Computed values

the gas-phase reaction CH3Cl → CH2Cl + H was studied in PBE0-D3(BJ), where its bond dissociation enthalpy (BDE) at 298 K equals 399.3 kJ/mol and its entropy of reaction at 298 K and 1 bar equals 127 J/(mol K). Within harmonic transition-state theory on r2SCAN+rVV10//rev-vdW-DF2, the Langmuir–Hinshelwood step SiH4* + Cl* → SiH3* + HCl* on the (111) surface of Rh precovered with 6.0 Cl per nm² (A = 1.01 nm²) (remark: the same calculation in rev-vdW-DF2 missed its lab check on clean surfaces' barriers; a pose with a barely broken bond is lower; an adsorbed state may be short-lived; it may split as it lands; the slab's lower magnetic state isn't used) is found to have a common logarithm of the rate constant of the forward reaction in s⁻¹ per site, at 200 °C and unit coverages of 5.8, a common logarithm of the rate constant of the forward reaction in s⁻¹ per site, at 300 °C and unit coverages of 7.2 and a common logarithm of the rate constant of the forward reaction in s⁻¹ per site, at 400 °C and unit coverages of 8.1. the reaction SiBr2* → SiBr* + Br* on Si-terminated tetragonal WSi2(112) was studied in optB88-vdW//rev-vdW-DF2 (remark: not checked against measurements), where its ΔE_rxn (species adsorbed separately) equals -0.29 eV. The reaction Hf(NMe2)4 → C8H23HfN4* + H* (by C-H scission; Hf(NMe2)4 = tetrakis(dimethylamido)hafnium) at a full inhibitor layer of butylphosphonic acid (bound by BuPO3H2 → PC4H10O3* + H*; 3.8 per nm²) on bare C54 TiSi2(001) surface (supercell area of 1.57 nm²) was studied in optB88-vdW//r2SCAN+rVV10 (remark: not checked against measurements; the slab has a lower form), where its reaction energy to the adsorbed products, relative to the separated reactants equals 0.02 eV. gaseous CH2Br (name: bromomethyl radical) was studied in ωB97M-V//ωB97X-D3(BJ), where its C(2p) character of the hole left by vertical ionisation equals 72 %, its Br(4p) character of the hole left by vertical ionisation equals 26 % and its RMS radius of the orbital vacated by vertical ionization equals 1.5 Å. InGaZnO4 (R3m) containing 3.1×10²¹ cm⁻³ of Zr_Ga defects (25% of Ga sites) (undoped r2SCAN cell shape and volume, crystal with Ga layers distinct from Zn layers, periodically placed neutral dopants) was studied in DFT-r2SCAN (remark: not checked against measurements), where its average linear lattice expansion if the cell were free to relax equals 1.454 %, its stress-free strain along c equals 1.253 %, its stress-free strain perpendicular to c equals 1.555 %, its linear lattice strain per unit dopant concentration equals 4.74 Å³ and its computed bandgap shift caused solely by the dopants' lattice strain equals -0.163 eV. Within scalar-relativistic r2SCAN, the Rb–La pair (neutral atoms, isolated) (lowest electronic state identified) is found to have an energy separation of the two lowest-lying electronic configurations found at an internuclear distance of 3 Å of 0.12 eV and an energy separation of the two lowest-lying electronic configurations found at an internuclear distance of 3.25 Å of 0.19 eV. Within r2SCAN+rVV10, H2O adsorbed on a full inhibitor layer of (dimethylamino)trimethylsilane (bound by SiMe3(NMe2) + H* → SiC3H9* + C2H7N; 0.7 per nm²) on SiOCH, modeled as methylated amorphous SiO2 with 2.8 Si-CH3 and 1.4 OH per nm² (supercell area of 1.45 nm²) (remark: this method missed its lab check on layers' densities and losses; one patch of a glass that a learned potential made; the slab may have a lower form) is found to have a non-dissociative adsorption energy (negative if bound) of -0.35 eV.